First-principles data

Formula	Symmetry	System	Theory	Result	lab value
Hf1 Ni1 Si4 Ti2	Pm	-	LDA	density of electronic states g(E) within roughly 0.2 eV on either side of the Fermi level 0.585 states/eV per atom	-
Ag1 Cu2 Sn1	F-43m	under 8 GPa pressure	GGA-PBEsol	density of electronic states g(E) within roughly 0.2 eV on either side of the Fermi level 0.205 states/eV per atom; mean Fermi velocity ⟨vF⟩ 12.86 10⁵ m/s	-
hafnium monocarbide	Fm-3m	lattice parameters set to NbC values	GGA-PBE	density of electronic states g(E) within roughly 0.2 eV on either side of the Fermi level 0.137 states/eV per atom; isotropic shear modulus μ (Hill approximation) 234.5 GPa; VRH-averaged elastic modulus E 578.8 GPa; stiffness matrix element C12 151.1 GPa; stiffness matrix element C44 191.2 GPa	unstrained HfC (B1 NaCl, Fm-3m): shear modulus = 193 GPa, C12 = 114 GPa (298 K), C44 = 180 GPa (298 K); unstrained HfC (rock salt, Fm-3m): Young's modulus = 424 GPa
Hf4 Sn1 Zr3	Pmm2	under uniaxial strain of -1.5% in the [010] direction	GGA-PBE	density of electronic states g(E) within roughly 0.2 eV on either side of the Fermi level 0.871 states/eV per atom; strain energy 2.257 meV/atom; uniaxial stress σ (positive in tension) -2.254 GPa	-
Ge2 La1 Ni2	I4/mmm	-	GGA-PBEsol	density of electronic states g(E) within roughly 0.2 eV on either side of the Fermi level 0.793 states/eV per atom; orientationally averaged unscreened plasma frequency 4.536 eV; bare in-plane plasma frequency ωp,ab 4.122 eV; ωp ∥ c 5.268 eV; ρ0λ averaged over transport directions 11.55 10⁻¹⁶ Ω m²; ab-plane ρ × λ 12.95 10⁻¹⁶ Ω m²	-
AgIn	P4/mmm	+1% biaxial strain in the (110) plane	LDA	density of electronic states g(E) within roughly 0.2 eV on either side of the Fermi level 0.325 states/eV per atom; mean Fermi velocity ⟨vF⟩ 12.55 10⁵ m/s; strain energy 0.997 meV/atom; average in-plane normal stress (+ tensile, − compressive) 0.878 GPa	-
LiLaAg2	P4/mmm	-0.8% uniaxial strain along [110]	LDA (VWN)	density of electronic states g(E) within roughly 0.2 eV on either side of the Fermi level 0.650 states/eV per atom; mean Fermi velocity ⟨vF⟩ 5.171 10⁵ m/s	-
titanium monosilicide	Cmmm	uniaxial ε_[001] = -3.6%, ε⊥ = 0	GGA-PBEsol	density of electronic states g(E) within roughly 0.2 eV on either side of the Fermi level 0.566 states/eV per atom; mean Fermi velocity ⟨vF⟩ 4.625 10⁵ m/s; strain energy 16.71 meV/atom; uniaxial stress σ (positive in tension) -10.41 GPa	-
Ge1 Si3 Ti3 W1	Pm	-	RPBE+SOC	density of electronic states g(E) within roughly 0.2 eV on either side of the Fermi level 0.519 states/eV per atom	-
copper(II) oxide	P63mc	-	LDA+U	density of electronic states g(E) within roughly 0.2 eV on either side of the Fermi level 1.022 states/eV per atom; mean Fermi velocity ⟨vF⟩ 2.536 10⁵ m/s	-
h-TiAl2	-	under biaxial strain of -2.4% in the (001) plane	GGA-PBEsol	density of electronic states g(E) within roughly 0.2 eV on either side of the Fermi level 0.411 states/eV per atom; strain energy 13.48 meV/atom; average in-plane normal stress (+ tensile, − compressive) -5.929 GPa	-
C1 N1 Zr2	R-3m	-	GGA-PBE	density of electronic states g(E) within roughly 0.2 eV on either side of the Fermi level 0.259 states/eV per atom; mean Fermi velocity ⟨vF⟩ 8.002 10⁵ m/s; orientationally averaged unscreened plasma frequency 6.382 eV; bare in-plane plasma frequency ωp,ab 6.444 eV; ωp ∥ c 6.255 eV; ρ0λ averaged over transport directions 10.57 10⁻¹⁶ Ω m²	-